Calculated properties

r2SCAN+rVV10 gives Ga2CoY (111) in Cmmm an E_surf of 1.68 J m-2. Boltzmann equation in r2SCAN+rVV10 predicts that Ag2HgSnTe4 in I-42m (remark: without scattering by electrons) has a κ_lat anisotropy (most conductive over least conductive direction) at T = 300 K in r2SCAN with a dispersion correction of 1.03, a κ_lat along the lowest-conductivity axis (T = 300 K, r2SCAN+rVV10) of 0.70 W/(m K) and a direction-averaged lattice contribution to the thermal conductivity at 300 K from Boltzmann transport theory at the r2SCAN level of 0.71 W/(m K). r2SCAN+U predicts that MnTi2O6 in C2/m has a magnetization M of 0.00 μB per atom. r²SCAN gives Sc4PtCd in F-43m a volume of 21.9 Å^3/atom. r²SCAN gives Sn2Nb3Ti3 in R32 (NM calculation) a shear modulus of elasticity of 21.8 GPa and a Young's modulus of 62.2 GPa. r²SCAN predicts that CdCu2GeTeS3 (001) in Cm has an E_surf of 0.32 J m-2. r²SCAN gives Cu4NiHo in Cmmm a hyperbolic window width ΔE of 0.00 eV, a chroma C* of 8, a lightness in CIE L*a*b* colour space of 85.7, a color coordinate a* of -2, a b* value of 8 and a lowest plasma energy ħω_p over all polarisations of 4.14 eV. HSE06, intrinsic part, bands filled at 300 K predicts that Bi5Ba3 in Fdd2 has a HSE06 SHC of 157 ħ/e S/cm and a HSE06 intrinsic SHC for a spin current polarized along its flow direction of 225 ħ/e S/cm. r2SCAN0 predicts that lanarkite (Pb2O5S) (remark: without LO-TO splitting) has a highest phonon wavenumber at q = 0 (without LO–TO splitting) of 1147 cm⁻¹. r²SCAN gives Hf7B6CN2 in Cmmm (remark: without scattering by electrons; metallic, and in good metals electrons carry most of the heat; the lattice part leaves out scattering by electrons, so may be too high) an isotopically pure average lattice thermal conductivity at 300 K (r2SCAN, BTE) of 26.15 W/(m K). Meep, on r2SCAN with the gap of HSE06 gives monoclinic Li2SnO3 in C2/c an efficiency η of a metalens zone (λ = 365 nm) of 42.7 %. r2SCAN+rVV10 gives SrO3 in Aea2 a shear modulus of elasticity of 21 GPa and a Young's modulus of 58 GPa. HSE predicts that WMg2O5 in Cmcm has a magnetization M of 0.00 μB per atom. r2SCAN+rVV10 predicts that ZnCd2S3 in Cc has a bulk elastic modulus of 68 GPa. Eliashberg theory (on r2SCAN's linear response, with PBEsol's spin-orbit correction) gives HfReSi in P-62m an electronic heat capacity coefficient calculated with r2SCAN, after any correction for spin-orbit interaction of 2.28 mJ/(mol K²), a superconducting transition temperature from anisotropic Eliashberg theory in r2SCAN, including any correction for spin-orbit coupling of 0.0 K, a λep (r2SCAN, with any SOC correction) of 0.24, an isotropic Eliashberg Tc (r2SCAN, SOC-corrected where applicable) of 0.0 K, a λ × mean-squared phonon energy of 167 meV² and a logarithmic moment ω_log of the Eliashberg spectral function at the r2SCAN level, after any spin-orbit correction of 20.7 meV. r2SCAN+rVV10 predicts that Ca3As2O8 in P21/c has a shear modulus of elasticity of 31 GPa and a Young's modulus of 80 GPa.